First-principles data

When 4H-gold (P6$_3$/mmc) is calculated with PET-OMat-S (machine-learned potential), the VRH shear modulus G is 9.88 GPa, the Young's modulus (Voigt–Reuss–Hill average) is 28.92 GPa, the C$_{11}$ is 148.9 GPa, the C$_{12}$ is 132.3 GPa, the C$_{13}$ is 120.8 GPa and the C$_{33}$ is 146.5 GPa. As measured, Au (Fm-3m) has a shear modulus of 29 GPa and a Young's modulus of 78 GPa (isotropic). When ordered Ge$_{0.75}$Si$_{0.25}$ (P3m1) (-1.5% [0001] uniaxial strain) is calculated with GGA-PBE, the wavenumber of the lowest-lying optical phonon at the Brillouin zone centre (negative if imaginary) is 57.31 cm^-1. We ran GGA-PBE on anatase titanium dioxide (I4$_1$/amd) and found that its static relative permittivity is 63.1. In experiments on it, the static permittivity is 31 (anatase, 298 K, at 1 MHz). When AuLi$_2$AsTe$_4$ (P$\bar{4}$2m) is calculated with PBE+D4, the atomic volume is 29.4 Å³/atom. When TaSi$_3$C$_2$Ge$_2$ (P3m1) (at a pressure of 6 GPa) is calculated with rSCAN, the average DOS within approximately ±0.2 eV of the Fermi level is 0.421 states/eV per atom. When GePb2C2Sn (Imm2) is calculated with GGA-PBEsol, the atomic volume is 21.3 Å³/atom. We ran rigid-ion Morse (force field) on ordered Mg$_{0.75}$Zn$_{0.25}$O (P$\bar{4}$3m) ((001) biaxial strain, ε = -1.5%) and found that its atomic volume is 11.9 Å³/atom. When BaSrHfTiO$_6$ (Cm) (+2% [001] uniaxial strain, lateral dimensions fixed) is calculated with r²SCAN (remark: doubtful), the directional harmonic mean hole mass ⟨1/m$_h$*⟩⁻¹ is 1.304 m0 and the strain energy per atom is 4.975 meV per atom. We ran GGA-PBEsol on ordered In$_{0.2}$Ga$_{0.8}$N (I$\bar{4}$) and found that its atomic volume is 12.1 Å³/atom. When sodium chromite (C2/m) ((001) biaxial strain, ε = -1.5%) is calculated with MACE-MPA-0 (machine-learned potential) (remark: doubtful), the atomic volume is 10.6 Å³/atom. When osbornite (titanium nitride) (-3.6% [111] uniaxial strain, lateral dimensions fixed) is calculated with GFN1-xTB (tight binding), the wavenumber of the lowest-lying optical phonon at the Brillouin zone centre (negative if imaginary) is 318.3 cm^-1. We ran GGA-PBE on ordered Sc$_{0.25}$Ga$_{0.75}$N (Pm$\bar{3}$m) and found that its atomic volume is 10.3 Å³/atom.